First-principles data

According to r²SCAN, Ta₃W₃B₄ in Cm, monoclinic has a density of states within about 0.4 eV of the Fermi level of 0.303 states/eV per atom.

According to HSEsol, a Re substitutional on Mo in MoAl₅ in C2/c, monoclinic (1 in every 6 substituted) has a density of states within about 0.4 eV of the Fermi level of 0.244 states/eV per atom.

According to HSE06, a neutral Ru vacancy (next to 2 Rh and 10 Ru) in Ru5Rh in R32 (24-atom cell) has a density of states within about 0.4 eV of the Fermi level of 0.759 states/eV per atom.

At the MVS level, the neutral Ar interstitial in Mg₂Pt₆B in P4/mmm, tetragonal (36-site supercell) shows a density of states within about 0.4 eV of the Fermi level of 0.429 states/eV per atom.

At the mBEEF level, LaPtSiGe in Amm2, orthorhombic shows a density of states within about 0.4 eV of the Fermi level of 0.344 states/eV per atom.

At the r²SCAN level, FeRh₄ZnPb₂ in P4/mmm, tetragonal shows a density of states within about 0.4 eV of the Fermi level of 0.487 states/eV per atom, a spin polarisation near the Fermi level of -39.89 % and a largest spin moment on one atom of 3.425 μB.

At the r²SCAN level, Pd₈SnPb₃ in Pm, monoclinic shows a density of states within about 0.4 eV of the Fermi level of 0.386 states/eV per atom.

According to HSE06, a neutral C monovacancy (5-fold site) in Hf₆C₅ in R-3m, rhombohedral (33-site supercell) has a density of states within about 0.4 eV of the Fermi level of 0.273 states/eV per atom.

According to HSE06, a Ti substitutional on Sc (next to 10 Cu and 8 Ni) in Sc₂Ni₅Cu₅ in Pmmm, orthorhombic (1 in every 4 substituted) has a density of states within about 0.4 eV of the Fermi level of 0.486 states/eV per atom.

According to MS-PBEl, Cr₈Rh in I4/mmm, tetragonal has a density of states within about 0.4 eV of the Fermi level of 0.920 states/eV per atom.

According to HSE06, a neutral Hf-on-La antisite in LaHfP2 in R-3m (28-atom cell) has a density of states within about 0.4 eV of the Fermi level of 0.301 states/eV per atom.

According to GAM, a Ni substitutional on Pd in HfPdCu in P4/nmm, tetragonal (1 in every 8 substituted) has a density of states within about 0.4 eV of the Fermi level of 0.439 states/eV per atom.

At the LDA (VWN) level, MoPt₇ in I4/mmm, tetragonal shows a density of states within about 0.4 eV of the Fermi level of 1.138 states/eV per atom.

According to LDA, TaNbS₄ in P2/m, monoclinic has a density of states within about 0.4 eV of the Fermi level of 0.503 states/eV per atom.

At the PBEsol level, a Ta substitutional on vanadium in CaPd₃V₄O₁₂ in Im-3, cubic (1 in every 8 substituted) shows a density of states within about 0.4 eV of the Fermi level of 0.427 states/eV per atom, a spin polarisation near the Fermi level of 54.42 %, a net spin moment of the cell of 7.939 μB and a largest spin moment on one atom of 0.934 μB.

According to r²SCAN, the neutral H interstitial in Mg₂Hf₂Ti in I4/mmm, tetragonal (25-site supercell) has a density of states within about 0.4 eV of the Fermi level of 0.653 states/eV per atom.